Simulation summary

formula	symmetry	case	functional	remark	result
tetragonal TiAl3 (titanium trialuminide)	I4/mmm	one F atom captured by the Al monovacancy, symmetry-distinct Al site of lowest energy, 2 F–Ti and 2 F–Al contacts, vacancy creation included, F via conversion of HF to H2, elemental Al reservoir	r2SCAN+rVV10 on rescaled r2SCAN geometries	not checked against measurements	solution energy without ZPE correction 2.10 eV; solution energy including r2SCAN zero-point energy 2.03 eV
superlattice of alternating rutile TiO2 and SnO2 layers in the (100) orientation	-	3 + 1 cation layers per period, relaxed at zero stress, P2	HSE06 on r2SCAN+rVV10 geometries	not checked against measurements	theoretical band gap 3.52 eV
the gas-phase reaction Se(NEtMe)2 → SeH(NEtMe) + MeN=CHMe	-	-	transition-state theory on ωB97M-V//PBE0-D3(BJ)	not checked against measurements	log10 k_uni (s⁻¹) in the high-pressure limit at 200 °C -9.4; log10 k_uni (s⁻¹) in the high-pressure limit at 300 °C -5.4; log10 k_uni (s⁻¹) in the high-pressure limit at 400 °C -2.5
splitting of chemisorbed SiHI2 into adsorbed SiHI and an iodine adatom on Si-terminated CoSi2(111)	-	-	harmonic transition-state theory on RPBE//rev-vdW-DF2	-	decadic logarithm of the forward rate coefficient in s⁻¹ at 200 °C 11.9; decadic logarithm of the forward rate coefficient in s⁻¹ at 300 °C 12.0; decadic logarithm of the forward rate coefficient in s⁻¹ at 400 °C 12.1; log10 of the reverse rate constant in s⁻¹ at 300 °C, per site at unit coverages 7.9